First-principles data

rev-vdW-DF2//r²SCAN+rVV10 run on (101) α-cristobalite SiO2 bearing 4.9 NH2 groups per nm², etch step (*O)3Si(NH2) + HF(g) → (*O)3SiF + NH3(g) (HF replacing NH2, with a neighbouring group of the surface as the proton's relay), 1.63 nm² cell (remark: not checked against measurements; the surface is metastable, as it has a lower form) finished: adsorption energy before reaction (negative if bound) = -0.65 eV, reaction energy (from the separated reactants to the separated products) = -0.75 eV, reaction energy (from the separated reactants to the adsorbed products, before desorption) = -1.02 eV, desorption energy of the gaseous product = 0.27 eV